DFT results

MgCd3S2Te2 (010) (No. 8), 6.5 Å slab
functional: HSE06
EA: 3.43 eV

AgZnPO4 (I-4), (100) surface, 10.2 Å film
functional: r2SCAN
EA: 4.63 eV

Al2V2O7 (001) (No. 15), 4.8 Å slab
functional: MGGAC
EA: 4.70 eV

Mg2Zn2S3Te (Cm), (010) surface, 8.0 Å film
functional: PBEsol
EA: 3.44 eV

MgCd2ZnSe4 (11-20) (No. 156), 8.4 Å slab
functional: HISS
EA: 3.67 eV

MgSbSe2I (010) (No. 12), 6.1 Å slab
functional: r2SCAN
EA: 4.59 eV

CuC4N2H4Cl2 (No. 12), sheet, 2 ML
functional: HSE06+D3
EA: 3.92 eV

BaS3 (100) (No. 41), 3.4 Å slab
functional: HISS
EA: 2.45 eV

rock-salt AgBr (Fm-3m), (001) surface, 14.2 Å film
functional: LDA
EA: 5.22 eV
measured: AgBr (Fm-3m): electron affinity 3.5 eV

CoSb2O3Br2, sheet
functional: rev-vdW-DF2
remark: not the ground state
EA: 4.81 eV

SrAuP (11-20) (No. 194), 4.3 Å slab
functional: r2SCAN
EA: 2.62 eV

CaCdI4 (No. 12), sheet, 2 ML
functional: rVV10
EA: 4.38 eV

NdSeF (P4/nmm), (100) surface, 6.0 Å film
functional: PBEsol
EA: 4.80 eV

scheelite-type ScVO4 (I41/a), (001) surface, 5.3 Å film
functional: PBEsol+U
EA: 4.70 eV

GeP, sheet
functional: r2SCAN
EA: 4.42 eV

As2O3, sheet
functional: HLE17
EA: 3.12 eV

MgCd4Te5 (11-20) (No. 160), 9.2 Å slab
functional: PBEsol+D3
EA: 3.64 eV

Pr2O2Te (101) (No. 139), 3.8 Å slab
functional: r2SCAN
EA: 2.60 eV

CsSnF3 (Pnma), (010) surface, 4.5 Å film
functional: HISS+SOC
EA: 0.83 eV

CdO (I4/m), (101) surface, 10.4 Å film
functional: HISS
EA: 4.13 eV

In3GaSe3S (No. 6), sheet, 2 ML
functional: LDA
remark: doubtful
EA: 4.68 eV

B-Ta2O5 (C2/c), (001) surface, 8.1 Å film
functional: r2SCAN-L
EA: 5.14 eV
measured: Ta2O5 (phase not stated): electron affinity 3.3 eV

Li2AgAsS4 (I-42m), (100) surface, 8.3 Å film
functional: GAM
EA: 4.73 eV

β-ZnMoO4 (110), 3.6 Å slab
functional: HSE06
EA: 3.81 eV

beta-Co2As2O7 (C2/m), (110) surface, 9.9 Å film
functional: HISS
remark: doubtful: the cells may differ in a second way, such as a distortion that only some of them made, so their differences needn't come from the stated change
EA: 3.81 eV

MgY2GeO6 (11-20) (No. 148), 10.8 Å slab
functional: PBEsol
EA: 2.92 eV

LaBiO2Se (110) (No. 11), 10.3 Å slab
functional: r2SCAN
EA: 2.88 eV

Mg2Cd3S3Te2 (R3m), (11-20) surface, 8.5 Å film
functional: WC
EA: 3.66 eV

TiSiC2 (R3m), (11-20) surface, 6.3 Å film
functional: HSE06
remark: doubtful: the cells may differ in a second way, such as a distortion that only some of them made, so their differences needn't come from the stated change
EA: 3.48 eV

SrO4Cl2, neutral O monovacancy in a sheet, 28 atoms per supercell
functional: MS0
remark: doubtful
EA: 1.86 eV

HgGa2Se2 (010) (No. 12), 5.6 Å slab
functional: r2SCAN
EA: 4.32 eV

K2CdSnS4 (100) (No. 5), 10.6 Å slab
functional: LDA
EA: 3.96 eV